DFT results

formula  system  functional  remark  initial-state O 1s binding-energy shift (relative to its element's mean in the defect-free film) [eV]  initial-state O 1s binding-energy shift (relative to the same atom without the defect) [eV]
a-InGaZnO (In:Ga:Zn = 1:4:1)  O atom (bonded to 1 In and 2 Ga; 2.66 Å from the defect) at interstitial H (charge -1; as H on metal; nearest metals Ga at 1.6 Å, Ga at 1.7 Å, Ga at 2.9 Å, Ga at 3.1 Å and Ga at 3.2 Å)  r²SCAN  not checked against measurements; a learned potential made the glass; usually not the lowest form at this charge; without the cell's charged background, about 0.2 eV higher per unit of positive charge; with the core hole its sign may differ  0.53  -0.02
a-InGaZnO (In:Ga:Zn = 2:1:1)  O atom (bonded to 2 In, 1 Ga and 1 Zn; 3.43 Å from the defect) at an O vacancy holding one H (charge +1; as H on metal; the missing O was bonded to 1 In, 1 Ga and 1 Zn; nearest metals Ga at 1.7 Å, Zn at 2.1 Å, In at 2.1 Å, In at 3.6 Å and In at 3.8 Å)  r²SCAN  not checked against measurements; a learned potential made the glass; without the cell's charged background, about 0.2 eV higher per unit of positive charge; with the core hole its sign may differ  0.02  0.24
amorphous InGaZnO4 (cooled at 270 K/ps)  O atom (bonded to 1 In, 1 Ga and 1 Zn; 2.83 Å from the defect) at an O vacancy (charge +2; the missing O was bonded to 2 In and 1 Zn; nearest metals Zn at 2.0 Å, In at 2.5 Å, In at 2.6 Å, Zn at 2.8 Å and Zn at 3.0 Å)  r²SCAN  not checked against measurements; a learned potential made the glass; includes a lasting rearrangement of the glass; without the cell's charged background, about 0.2 eV higher per unit of positive charge; with the core hole its sign may differ  -0.16  0.15
a-InGaZnO (In:Ga:Zn = 4:1:1)  O atom (bonded to 3 In and 1 Zn; 3.67 Å from the defect) at an O vacancy holding one H (charge -1; as H on metal; the missing O was bonded to 1 In and 2 Ga; nearest metals Zn at 1.7 Å, In at 1.8 Å, In at 2.3 Å, In at 2.4 Å and Ga at 3.5 Å)  r²SCAN  not checked against measurements; a learned potential made the glass; metals trap two of the electrons, and in HSE06 such forms are almost never as stable as charge +1; without the cell's charged background, about 0.2 eV higher per unit of positive charge; with the core hole its sign may differ  0.53  -0.14
a-InGaZnO (In:Ga:Zn = 2:1:2)  O atom (bonded to 2 In, 1 Ga and 1 Zn; 4.00 Å from the defect) at interstitial H (charge +1; as a hydroxyl; nearest metals In at 2.6 Å, In at 2.7 Å, Zn at 2.7 Å, Zn at 2.8 Å and Zn at 3.0 Å)  r²SCAN  not checked against measurements; a learned potential made the glass; without the cell's charged background, about 0.2 eV higher per unit of positive charge; with the core hole its sign may differ  0.66  0.20
non-crystalline Ga<sub>2</sub>O<sub>3</sub>  O atom (bonded to 4 Ga; 3.06 Å from the defect) at an O vacancy (charge 0; the missing O was bonded to 3 Ga; nearest metals Ga at 1.5 Å, Ga at 1.6 Å, Ga at 2.5 Å, Ga at 3.3 Å and Ga at 3.3 Å)  r²SCAN  not checked against measurements; a learned potential made the glass; with the core hole its sign may differ  0.20  -0.21
a-InGaZnO (In:Ga:Zn = 1:2:1)  O atom (bonded to 2 Ga and 1 Zn; 3.61 Å from the defect) at interstitial H (charge +1; as a hydroxyl; nearest metals Ga at 2.4 Å, Ga at 2.4 Å, Ga at 2.7 Å, Ga at 2.8 Å and Ga at 3.2 Å)  r²SCAN  not checked against measurements; a learned potential made the glass; includes a lasting rearrangement of the glass; without the cell's charged background, about 0.2 eV higher per unit of positive charge; with the core hole its sign may differ  -0.11  -0.21
a-InGaZnO (In:Ga:Zn = 1:3:2)  O atom (bonded to 2 Ga and 1 Zn; 3.67 Å from the defect) at an O vacancy holding one H (charge +1; as H on metal; the missing O was bonded to 3 Ga and 1 Zn; nearest metals Ga at 1.8 Å, Ga at 2.2 Å, Ga at 2.3 Å, Zn at 2.3 Å and Ga at 2.9 Å)  r²SCAN  not checked against measurements; a learned potential made the glass; without the cell's charged background, about 0.2 eV higher per unit of positive charge; with the core hole its sign may differ  0.18  0.17
a-InGaZnO (In:Ga:Zn = 4:2:3)  O atom (bonded to 2 In and 1 Ga; to 3 In and 1 Ga without the defect; 3.41 Å from the defect) at interstitial H (charge -1; as a hydroxyl; nearest metals Zn at 2.4 Å, In at 2.6 Å, In at 2.6 Å, In at 3.0 Å and In at 3.0 Å)  r²SCAN  not checked against measurements; a learned potential made the glass; it may ionize in a larger cell; metals trap two of the electrons, and in HSE06 such forms are almost never as stable as charge +1; includes a lasting rearrangement of the glass; without the cell's charged background, about 0.2 eV higher per unit of positive charge; with the core hole its sign may differ  0.18  0.21
a-InZnO (In:Zn = 5:1)  O atom (bonded to 3 In and 1 Zn; 2.80 Å from the defect) at an O vacancy holding one H (charge +1; as H on metal; the missing O was bonded to 1 In and 2 Zn; nearest metals In at 1.8 Å, Zn at 2.1 Å, Zn at 2.7 Å, In at 3.6 Å and In at 3.6 Å)  r²SCAN  not checked against measurements; a learned potential made the glass; without the cell's charged background, about 0.2 eV higher per unit of positive charge; with the core hole its sign may differ  0.47  0.46
amorphous In-Ga-Zn oxide (In:Ga:Zn = 5:1:6)  O atom (bonded to 2 In and 1 Zn; 3.80 Å from the defect) at an O vacancy (charge +2; the missing O was bonded to 2 In and 2 Zn; nearest metals Zn at 2.3 Å, In at 2.4 Å, Zn at 2.5 Å, In at 2.6 Å and Zn at 3.0 Å)  r²SCAN  not checked against measurements; a learned potential made the glass; without the cell's charged background, about 0.2 eV higher per unit of positive charge; with the core hole its sign may differ  -0.50  -0.04
a-GaZnO (Ga:Zn = 1:5)  O atom (bonded to 4 Zn; 3.51 Å from the defect) at interstitial H (charge -1; as a hydroxyl; nearest metals Zn at 2.4 Å, Zn at 2.4 Å, Zn at 2.4 Å, Ga at 2.9 Å and Zn at 2.9 Å)  r²SCAN  not checked against measurements; a learned potential made the glass; metals trap two of the electrons, and in HSE06 such forms are almost never as stable as charge +1; without the cell's charged background, about 0.2 eV higher per unit of positive charge; with the core hole its sign may differ  0.64  0.07